Simulation summary

compound	symmetry	case	functional	remark	result
oxidation of the Si–Si bond in the silicon cluster model Si(SiH3)2F-SiH3 by HO2⁻ in aqueous solution	-	3 additional explicit water molecules, 1 M etchant, stepwise oxidation	PBE0-D3(BJ)/SMD//B3LYP-D4	this method missed its lab check; no saddle was found, so a constrained structure stands in for it	activation free energy from the separated reactants to the first transition state (Si–O bond formation) at 25 °C 27.7 kJ/mol
capture of a free electron by vapor-phase GaH2(NiPr2) with dissociation to GaH2⁻ + NiPr2	-	-	PBE0-D3(BJ)//ωB97X-D3(BJ)	not checked against measurements	minimum energy thermochemically required for the reaction at 0 K 2.11 eV
a-SiOC (9 at.% C, H-free, Si42C10O64 supercell)	-	reaction Si-O + H2O → Si-OH + H-O of one molecule with one Si-O bond, lowest of all such bonds tested	r²SCAN on r²SCAN+rVV10 geometries	the same calculation in r2SCAN+rVV10 missed its lab check on reaction energies; the glass is a bond-switching model	reaction energy relative to the gas-phase molecule and the pristine glass (negative = exothermic) -1.48 eV
AlMe2Cl adsorbed on bare α-quartz SiO2(0001), closed by siloxane bridges	-	coverage 0.70 per nm², intact	r²SCAN+rVV10	-	total Bader charge summed over the adsorbate atoms, net of nuclear charge 0.04 e; ΔE_vac on adsorption 0.50 eV
Ni–Kr pair (neutral atoms, isolated)	-	lowest state found, E(AB) − E(A) − E(B)	scalar-relativistic MP2	not checked against measurements; less sure, as one determinant describes the pair poorly	two-body interaction energy at 2 Å separation 0.971 eV; two-body interaction energy at 2.6 Å separation 0.030 eV; two-body interaction energy at 2.8 Å separation -0.009 eV
Al2Y	Fd-3m	Vac(Y)	r²SCAN	-	defect relaxation volume (96-site supercell) -5.6 Å3
[Ge(HO2)2(OH)2(H2O)](aq)	-	trigonal bipyramidal, singlet, ligand bound by 2 O, protonated at O ×2; ligand, in any protonation state: peroxide	ωB97M-V/SMD//B3LYP-D4 with no outer waters	-	E_HOMO -10.326 eV; orbital energy of the possibly diffuse LUMO 0.588 eV; continuum solvation energy -118.5 kJ/mol; dipole moment μ 8.75 D
Ni3Si2	Cmcm	-	rev-vdW-DF2	-	maximum phonon frequency without LO-TO splitting 436 cm-1; zero-point vibrational energy (ZPVE) 0.043 eV/atom; vibrational contribution to the molar entropy at 298 K, per mole of formula units 132.6 J/(mol K)
SiO2 on Si(111)	-	Si atom (bonded to 3 O at 1.62 to 1.64 Å and 1 Si at 2.45 Å; 1.3 Å from the defect's centre; 6.1 Å into the amorphous SiO2 from the interface) at an O vacancy (charge 0; 5.6 Å into the amorphous SiO2 from the interface) in a stack	r²SCAN ΔSCF on HSE06 geometries	atoms' shifts narrowly missed their lab check; one small model of the interface; the frozen core made Si's shifts 12% too large in test molecules	Si 2p core-level shift relative to the same atom in the defect-free structure -0.78 eV
Mg–Sb pair (neutral atoms, isolated)	-	lowest state found, E(AB) − E(A) − E(B)	scalar-relativistic Hartree-Fock	not checked against measurements	two-body interaction energy at 0.2 Å separation 10876.5 eV; two-body interaction energy at 0.25 Å separation 6704.8 eV; two-body interaction energy at 0.3 Å separation 4456.8 eV; two-body interaction energy at 0.35 Å separation 3113.0 eV; two-body interaction energy at 0.45 Å separation 1591.7 eV; two-body interaction energy at 0.5 Å separation 1174.4 eV
electron-impact fragmentation of Ga(SiCl3)Cl2 gas into the anion GaCl2⁻ and the cation SiCl3⁺	-	-	ωB97M-V//ωB97X-D3(BJ)	not checked against measurements	minimum energy thermochemically required for the reaction at 0 K 7.51 eV
rhombohedral LaAlO3	-	N(O), charge -1, atom: O with 2 Al at 1.89 to 1.92 Å and 4 La at 2.52 to 2.84 Å, 3.8 Å from the defect	r²SCAN ΔSCF	such values missed their lab check	O 1s core-electron binding energy shift (ΔCEBE) relative to the pristine lattice -0.18 eV; O 1s initial-state CLS vs. defect-free bulk -0.19 eV; final-state contribution to the O 1s core-level shift relative to the perfect crystal 0.01 eV
amorphous InGaZnO4 with 6.9×10¹⁴ OH/cm²	-	reaction O-Zr(NEtMe)3* + H2O → O-Zr(NEtMe)2(OH)* + HNEtMe (co-reactant's ligand exchange; following O-H* + Zr(NEtMe)4 → O-Zr(NEtMe)3* + HNEtMe; the grafted Zr is bonded to one O and one OH of the surface), 1.16 nm² supercell	r²SCAN+rVV10	one patch of a glass that a learned potential made	Zr–O distance for the bond formed in the reaction, in the product 2.06 Å; H–O distance for the bond formed in the reaction, in the product 0.96 Å
reactant complex of the gas-phase abstraction Ir(MeCp)(cod) + CH3 → Ir(cyclo[C(CH2)CHCHCHCH])(cod) + CH4	-	doublet; cod: 1,5-cyclooctadiene	PBE0-D3(BJ)//ωB97X-D3(BJ)	not checked against measurements	enthalpy relative to the separated reactants at 298 K -7.7 kJ/mol
zinc-blende InSb	F-43m	As(In)	HSE06	an unsure finite-size correction; a charge may not be stable; a lower state may be missing; spin-orbit coupling matters here, and is left out; this method missed its lab check	trap level Et − Ev (2+/+) 0.03 eV; trap depth Ec − Et (2+/+) 0.33 eV
HCl on the chlorinated monoclinic HfO2 (-111) surface (Cl: 2.3 terminal, 6.9 bridging per nm²)	-	non-dissociative adsorption, θ = 0.76 nm⁻²	RPA@PBEsol//r²SCAN+rVV10	not checked against measurements	adsorbate binding energy Eb (more negative = stronger binding) -0.20 eV